Formula  Case  Method  Remark  Result
cyclic CH2CH2CHCHCH adsorbed on the Mo(321) surface  -  RPBE//rev-vdW-DF2  the same calculation in rev-vdW-DF2 missed its lab check  formation energy (reference species: CH4(g), H2(g)) 4.69 eV
α′-Ag3In  (111) single crystal, transport along [10-1], fully diffuse surface scattering (p = 0)  r²SCAN + a Boltzmann size-effect model  not checked against measurements; its bulk resistivity comes from a calculation that missed its lab check  resistivity of a 5 nm wide square wire at 295 K 22.3 μΩ·cm; resistivity of a 10 nm wide square wire at 295 K 14.2 μΩ·cm; resistivity of a 20 nm wide square wire at 295 K 9.88 μΩ·cm